| formula | space group | method | energy offset between the first and second valence bands [eV] |
|---|---|---|---|
| Er<sub>2</sub>SiO<sub>4</sub>S | Cmce | r²SCAN | 0.14 |
| SrCa<sub>8</sub>Bi<sub>6</sub> | R-3 | r2SCAN+rVV10 | 0.44 |